Calculated properties

| Crystal | Space group | Theory | Worst-axis ρ0λ [×10⁻¹⁶ Ω m²] |
|---|---|---|---|
| V7Ga3H2 | Cmmm | DFT-r2SCAN | 24.4 |